{"compound": "TaNb5S6", "space_group": "P-31m", "method": "rSCAN", "calculated energy band gap [eV]": 0.00}
{"compound": "B8 magnesium telluride", "system": "sheared by +3% between the [11̄00] and [112̄0] axes", "measured": "unstrained MgTe (zincblende, F-43m): band gap 3.4 eV (direct, low temperature)", "method": "LDA", "calculated energy band gap [eV]": 0.77}
{"compound": "SnBrI3", "space_group": "P21", "system": "at 4 GPa", "method": "HSE06+D3(BJ)", "remark": "doubtful", "calculated energy band gap [eV]": 2.01}
{"compound": "RbNaZn2P2", "space_group": "P4mm", "method": "PBEsol", "calculated energy band gap [eV]": 0.56}
{"compound": "Li2PbGeTeS2Se", "space_group": "Cm", "method": "PBEsol", "calculated energy band gap [eV]": 1.22}
{"compound": "Ga₂Te₂BrI", "space_group": "Cm", "method": "PBEsol+D3(BJ)", "calculated energy band gap [eV]": 0.96}
{"compound": "Al₆GaP₃As₄", "space_group": "R3m", "method": "HISS+SOC", "calculated energy band gap [eV]": 2.01}
{"compound": "Ga₂Al₂N₃As", "space_group": "Cm", "method": "LDA", "calculated energy band gap [eV]": 0.00}
{"compound": "ZrAuGa", "space_group": "F-43m", "system": "+0.75% uniaxial strain along [001]", "method": "WC", "calculated energy band gap [eV]": 0.54}
{"compound": "FeRhNi₄", "space_group": "Amm2", "method": "optB86b-vdW+SOC", "calculated energy band gap [eV]": 0.00}
{"compound": "CuAsSe", "space_group": "Pnma", "method": "BEEF-vdW", "calculated energy band gap [eV]": 0.00}
{"compound": "AlRhF₆", "space_group": "R3̄", "system": "+3% strain along [11̄00], no Poisson relaxation", "method": "LDA", "calculated energy band gap [eV]": 1.57}
{"compound": "CuIn₂AsSe₂", "space_group": "I4̄m2", "system": "-3% equibiaxial strain in (001)", "method": "B1WC", "calculated energy band gap [eV]": 0.43}
{"compound": "PtS", "space_group": "P42/mmc", "system": "+0.75% shear strain between [110] and [001]", "measured": "unstrained PtS (P42/mmc): optical gap 0.8 eV (300 K, direct)", "method": "HSE06", "calculated energy band gap [eV]": 1.64}
{"compound": "Cu₂Sn₃", "space_group": "P3̄m1", "method": "optB88-vdW", "calculated energy band gap [eV]": 0.00}
{"compound": "IrAl3", "space_group": "P-3m1", "method": "HSE06", "calculated energy band gap [eV]": 0.00}